r2SCAN meta-GGA predicts that the (100) surface of Cu6ZnAl (space group Fm-3m) has a surface energy σ of 1.68 J/m^2.